Computed values

Compound & Symmetry & System & Functional & Remark & Result \\
\hline
Ga1 O2 Sb1 Se1 & P4mm & +1.5% (001) biaxial strain, out-of-plane dimension fixed & MS2 & - & calculated smallest direct gap 1.588 eV \\
CdAlAsTe & R3m & - & DFT-PBEsol & - & bulk modulus 54 GPa \\
Heusler MnRu2Sb & - & - & RPA@PBEsol & doubtful: it includes the strain energy of another functional's geometry & energy of formation -0.23 eV/atom \\
Cu5AuAg2In6Sn2 & Fmm2 & -1.2% biaxial strain in the (010) plane & BEEF-vdW & doubtful & density of states within about 0.4 eV of the Fermi level 0.315 states/eV per atom \\
Lu2 S1 Se2 & C2 & - & DFT-PBEsol & doubtful: it relaxed to a cell whose proportions differ from the given one's by over 8% & hole mass (harmonic mean over directions) 0.332 m_e; energy relative to the Immm order -1.837 meV/atom \\
Cu2 Mg1 Pd3 & P-3m1 & biaxially strained by +3% in the (10-10) plane & PET-OMAD-S (machine-learned potential) & - & energy relative to the unstrained cell 14.67 meV/atom; mean in-plane stress, positive in tension 5.563 GPa \\
Ir1 Sc3 Zn2 & I4/mmm & biaxially strained by -1% in the (001) plane & DFT (r2SCAN) & - & lattice constant a 4.601 Å; lattice constant c 19.92 Å; density 7.209 g/cm³; mean distance to the nearest neighbour 2.812 Å; shortest distance from Ir to its first shell of neighbours 2.791 Å; longest distance from Ir to its first shell of neighbours 2.842 Å \\
La3TaS7 & Cmcm & - & DFT-PBEsol & - & hole mass (harmonic mean over directions) 0.372 m_e \\
ordered SrZn2Sn0.25Ge0.25Si1.5 & I-42m & P = 2.5 GPa & DFT (r2SCAN) & - & lattice constant a 6.055 Å; lattice constant c 20.95 Å; density 5.332 g/cm³; mean distance to the nearest neighbour 2.631 Å; shortest distance from Zn to its first shell of neighbours 2.399 Å; longest distance from Zn to its first shell of neighbours 2.670 Å \\
Cu2HgSnS2Se2 & Ama2 & - & DFT (r2SCAN) & - & density 6.048 g/cm³; mean distance to the nearest neighbour 2.393 Å; lattice constant a 7.912 Å; lattice constant b 8.105 Å; lattice constant c 11.45 Å \\
Nb1 Ni1 Ru2 & P4/mmm & -3.6% (100) biaxial strain, out-of-plane dimension fixed & OFR2 & - & calculated band gap 0.00 eV \\
Ag1 Bi1 Ni3 Sb2 & Cm & - & DFT (r2SCAN) & - & mean distance from the Sb site to its 5 nearest neighbours 2.577 Å \\